When intermetallic Pd5Au (C2/m, No. 12) is calculated with PET-OMat-S (machine-learned potential), the formation energy from the elements is -0.03 eV/atom.
We ran DFT-LDA on a Pb-on-In substitution (site 4 of 6) in ordered InP0.5Sb0.5 (Pm, No. 6) (on 1 of 12 sublattice sites) (remark: doubtful: it includes the strain energy of another functional's geometry) and found that its substitutional energy is 1.11 eV.